First-principles data

compound  space group  case  method  remark  result
Ca2N2F  C2/c  -  r2SCAN meta-GGA  -  min. N–1NN distance 1.327 Å; maximum first-shell N–neighbour separation r_max 1.327 Å
BaSeBr  Immm  [010] axis strained uniaxially by -3%  r2SCAN meta-GGA  -  unit-cell parameter a 4.665 Å; cell length b 6.001 Å; cell length c 15.69 Å; mass per unit volume 4.480 g/cm³; mean nearest-neighbour distance 2.981 Å; min. Se–1NN distance 2.404 Å
SnGaMn  I4mm  (001) plane strained biaxially by +1.5%, remaining dimensions unchanged  DFT (PBEsol)  -  calculated band gap 0.00 eV
Al2ZnY3  P4/mmm  -  r²SCAN+SOC  -  average volume per atom 23.1 Å³/atom
ZnRh2Hf  Fm-3m  -  DFT (PBEsol)  -  electronic density of states near the Fermi level (within about 0.2 eV) 0.208 states/eV per atom; average electron speed at the Fermi level 4.585 10⁵ m/s; direction-averaged Drude plasma frequency 2.909 eV; direction-averaged resistivity scaling figure of merit (ρ0λ) 35.29 10⁻¹⁶ Ω m²
ordered Cs0.5Rb0.5SrBi  P4mm  -  HSE06 hybrid DFT  -  ΔEf -0.81 eV/atom
Ga3NPSb  P3m1  P = 2 GPa  DFT (PBEsol)  -  electronic density of states near the Fermi level (within about 0.2 eV) 0.197 states/eV per atom
SrRu2GeP  I4mm  -  PET-OMat-S (machine-learned potential)  -  bulk elastic modulus 74 GPa
In4GaAsBi4  R3m  -  r2SCAN meta-GGA  without LO-TO splitting  highest phonon wavenumber at q = 0 (without LO–TO splitting) 196 cm⁻¹
ScLuLa6O2  Fm-3m  -  DFT (PBEsol)  -  electronic density of states near the Fermi level (within about 0.2 eV) 0.813 states/eV per atom; isotropic shear modulus μ (Hill approximation) 34.63 GPa; aggregate Young's modulus Y (VRH) 87.38 GPa; c11 100.3 GPa; c12 41.46 GPa; c44 38.60 GPa
GaZnRu4Sc2  P4/mmm  -  DFT (PBEsol)  -  c33 241.0 GPa; c44 82.87 GPa; Poisson's ratio (Voigt–Reuss–Hill average) 0.339; longitudinal sound velocity vl (polycrystalline) 5.453 km/s; aggregate shear-wave velocity VS 2.691 km/s; elastic Debye temperature θD 368.9 K
Pb4CdSSe4  I-4m2  -  r²SCAN+rVV10  -  average volume per atom 36.0 Å³/atom
Hg2I4BrCl  P1  -  HSE06+D3  -  mass per unit volume 5.153 g/cm³; mean nearest-neighbour distance 2.527 Å; unit-cell parameter a 7.101 Å; cell length b 7.300 Å; cell length c 7.825 Å; mean Cl NN distance 2.341 Å
Rb2PdF3Cl  Amm2  on the lattice of K2PdF3Cl  r2SCAN meta-GGA  -  lowest zone-centre optic mode frequency (negative when imaginary) 83.49 cm⁻¹; average electronic part of the relative permittivity 2.657; isotropically averaged refractive index n(λ → ∞) 1.630
K2Cs2OIBr  I4mm  -  r2SCAN meta-GGA  -  average volume per atom 38.3 Å³/atom
CoFe3B2  Fmm2  -  WC  -  calculated band gap 0.00 eV